Calculated properties

- Bi4V2O11 (space group P1): r²SCAN number of 2p electrons per oxygen atom in filled states 4.9, centre of gravity of the occupied O 2p states with respect to the top of the valence band -2.63 eV